* intermediate in the aqueous cleavage of the Si-N bond of Si(OH)2-NH in the ring Si(OH)2NH(SiH2NH)2 (a cluster model of silicon nitride) by OH⁻, 3 further explicit waters, etchant at 1 mol/L, associative path; at this point: adduct: ωB97M-V/SMD//B3LYP-D4 Si-N Wiberg bond order (bond to the leaving group) 0.71, intrinsic atomic orbital charge on the central Si 1.76 e, intrinsic atomic orbital charge on the leaving N -1.19 e
* SiMe3(OMe) adsorbed on Mo(110), with half a layer of O in threefold hollows (2×1), not dissociated, surface concentration 0.89E14 cm-2: rev-vdW-DF2 (remark: not checked against measurements; at best metastable, as a reacted form is lower in r2SCAN+rVV10) adsorption energy (negative if bound) -0.77 eV
* In-Zn-O in the amorphous phase (In:Zn at. ratio 1:3), random atom, free of defects: HSE06 ΔSCF on r2SCAN geometries (remark: not checked against measurements; a learned potential made the glass) core-level O 1s binding-energy shift (relative to its element's mean in the defect-free film, mean over 32 sites) 0.02 eV, core-level O 1s binding-energy shift (relative to its element's mean in the defect-free film, lowest of 32 sites) -0.66 eV, core-level O 1s binding-energy shift (relative to its element's mean in the defect-free film, highest of 32 sites) 0.62 eV, scatter (1σ) of the core-level O 1s binding-energy shift (over 32 sites) 0.30 eV, core-level O 1s binding-energy shift (relative to its element's mean in the defect-free film, mean over the 6 sites where it's bonded to 2 In and 2 Zn) 0.06 eV, core-level O 1s binding-energy shift (relative to its element's mean in the defect-free film, mean over the 3 sites where it's bonded to 3 In and 1 Zn) 0.08 eV
* Li (elemental lithium) in Fm3̄m, after r2SCAN structural relaxation: LAK + Boltzmann transport with a constant mean free path (remark: the same calculation in r2SCAN missed its lab check) ordinary weak-field Hall coefficient at 295 K (negative if electron-like) -1.16 ×10⁻¹⁰ m³/C
* Hf adatom on a freestanding 1T-phase SnS₂ monolayer: HSE (remark: the same atoms are lower as another defect; such sites, shapes and spins missed their lab check) Bader charge of the Hf atom (charge -2) 1.90 e
* antipolar orthorhombic (Pbca) HfO2, clamped to the polar phase's (011) plane at -2% biaxial strain, in its own lowest orientation: r2SCAN+rVV10 mean Bader charge of Hf 2.73 e, mean Bader charge of O -1.36 e
* low-density amorphous structure of InGaZnO₄ at 4.75 grams per cubic centimetre, O atom (bonded to 2 Ga and 1 Zn; 2.73 Å from the defect) at an O vacancy holding one H (charge -1; as H on metal; the missing O was bonded to 1 In, 2 Ga and 1 Zn; nearest metals Ga at 1.9 Å, Ga at 2.2 Å, In at 2.3 Å, Ga at 2.9 Å and Zn at 3.0 Å): LAK on r2SCAN geometries (remark: such values missed their lab check; a learned potential made the glass; metals trap two of the electrons, and in HSE06 such forms are almost never as stable as charge +1) quadrupole coupling C_Q of ¹⁷O 5.06 MHz
* gas-phase dissociation AlBr3(py)⁻ → AlBr2(py) + Br⁻, py: pyridine: ωB97M-V//ωB97X-D3(BJ) (remark: not checked against measurements) dissociation energy at 0 K 2.84 eV
* amorphous AlOF model, reaction Al* + 3 F* + 2 Hacac(g) → Al vacancy + AlF(acac)2(g) + 2 HF(g) at a top Al atom (originally bonded to 4 F and 2 O), after surface restructuring, in a cell of 1.39 nm²: r2SCAN+rVV10 (remark: this method missed its lab check on which materials etch; one site of one small amorphous model) overall reaction energy per atom removed 4.48 eV
* NiAl (nickel monoaluminide) in Pm3̄m, isolated 1.29 nm thick (100) slab, conduction along [010] at 300 K, ordered array of 6.1 hydrogen adatoms per nm² on the upper face of 9 atomic layers ending in aluminum on both sides: PBEsol on rescaled r2SCAN geometries (remark: not checked against measurements) ballistic conductance per width (Fermi level shifted by -0.2 eV) 14.5 G₀/nm, ballistic conductance per width (Fermi level shifted by -0.1 eV) 13.9 G₀/nm, ballistic conductance per width (Fermi level shifted by +0.1 eV) 13.8 G₀/nm, ballistic conductance per width (Fermi level shifted by +0.2 eV) 13.7 G₀/nm
* ligand-dissociation step Ru(CH₃C(CH)C(CH₂)CH₃)* ⟶ Ru* + CH₃C(CH)C(CH₂)CH₃* at the Ru(0001) surface: RPBE//rev-vdW-DF2 activation barrier from the adsorbed reactant 0.51 eV
* cyclo[CH(O)CH₂CH₂CHCHCH₂CH₂CH]_ads → cyclo[CCH₂CH₂CHCH(O)CH₂CH₂CH]_ads + H_ads at the iridium (211) surface: rev-vdW-DF2 (remark: not checked against measurements) reaction energy (each species adsorbed separately) -0.65 eV
* MgRh₆P₄ in P6̄m2, after r2SCAN structural relaxation: HSE product ρλ of resistivity and mean free path (constant mean free path, along a) 27.3 ×10⁻¹⁶ Ω m², product ρλ of resistivity and mean free path (constant mean free path, along c) 25.8 ×10⁻¹⁶ Ω m², product ρλ of resistivity and mean free path (constant mean free path, from the conductivity's mean over directions) 26.8 ×10⁻¹⁶ Ω m²
* Si–O bond scission in aqueous Si(OSiH₃)F₂-OSiH₃, a molecular model of SiO₂, by H2O with the aid of HF, microsolvated by 3 additional waters, etchant at 1 mol L⁻¹, second alternative to the lowest-energy path found, associative mechanism: PBE0-D3(BJ)/SMD//B3LYP-D4 (remark: this method missed its lab check) Gibbs energy barrier at 25 °C (largest rise from the reactants or any minimum reached first) 63.3 kJ/mol
* gaseous Pt(PF3)2: PBE0-D3(BJ) dipole moment 0.07 D, HOMO energy -7.17 eV, calculated HOMO-LUMO gap 5.01 eV, zero-point energy 55.3 kJ/mol, standard entropy at 298 K 452 J/(mol K), harmonic wavenumber of the strongest infrared band 879 cm-1
* H_i close to the Si(001)–Si₄O₅N₂ boundary, 2.5 Å into the Si from interface 2, bonded to 2 Si at charge +1, bonded to 1 Si at charge -1, Fermi level at the VBM of Si, against H2 molecules: HISS (remark: one site in one model; not checked against measurements) formation energy (charge 0) 1.34 eV
* otherwise clean GaN(10-10), strained by +3.0% in its plane, reaction CH3* + H* → CH4(g) (recombinative desorption) at two bonded surface atoms (Ga-CH3 and N-H), 1.40 nm² cell: RPBE//r2SCAN+rVV10 (remark: r2SCAN+rVV10 missed its lab check on barriers) activation barrier 2.30 eV, reverse barrier (from the adsorbed products) 1.13 eV
* the gas-phase dissociative ionization e⁻ + Ru(CO)(N2) → Ru(N2) + CO⁺ + 2 e⁻: B2GP-PLYP-D3(BJ)//ωB97X-D3(BJ) (remark: not checked against measurements) thermochemical threshold energy at 0 K 16.39 eV
* reaction [Al(SO₄)(H₂O)₅]⁺(aq) ⇌ [Al(SO₄)(OH)(H₂O)₄](aq) + H⁺(aq), ligand, in any protonation state: sulfate: PBE0-D3(BJ)/SMD//B3LYP-D4 with 12 explicit outer waters (remark: the same calculation in ωB97M-V/SMD missed its lab check; the method's mean absolute error on like measurements is 2.2 log units) pKa at 25 °C 5.4
* gas-phase electron-impact dissociative ionization AsI₃ + e⁻ → I⁺ + AsI₂ + 2e⁻: r2SCAN-D4//ωB97X-D3(BJ) (remark: not checked against measurements) thermochemical threshold energy at 0 K 12.23 eV
* Cl solute at the Σ9 (221)[11̄0] STGB in fcc Cu, taking the place of copper atoms, 5.21 solute atoms per square nanometre: r²SCAN (remark: the solute changed the boundary's structure) shortest Cl-Cu distance 2.37 Å, shortest Cl-Cl distance 2.53 Å, Bader charge of the Cl solute -0.49 e, expansion normal to the boundary, relative to the clean one 0.38 Å
* electron-impact ion-pair formation from gas-phase ZnCl(OSiH₃) giving Zn(OSiH₃)⁺ and Cl⁻: r2SCAN-D4//ωB97X-D3(BJ) (remark: not checked against measurements) thermochemical threshold energy at 0 K 9.73 eV
* amorphous In-Ga-Zn oxide (In:Ga:Zn = 10:1:1), O atom (bonded to 3 In; 3.43 Å from the defect) at an O vacancy (charge 0; the missing O was bonded to 4 In; nearest metals In at 2.0 Å, In at 2.0 Å, In at 2.5 Å, In at 3.0 Å and Zn at 3.4 Å): HSE06 on r2SCAN geometries (remark: such values missed their lab check; a learned potential made the glass; it may ionize in a larger cell) quadrupole coupling C_Q of ¹⁷O 6.55 MHz
* Ru-doped Rh Σ5 (210)[001] symmetric tilt grain boundary (fcc), one solute per 0.81 nm² of boundary area: RPBE (remark: only its sign in r2SCAN was checked against measurements) Rice-Wang change in the work of separation per solute atom (negative if embrittling) (solute at its most stable site on either fracture surface) 0.01 eV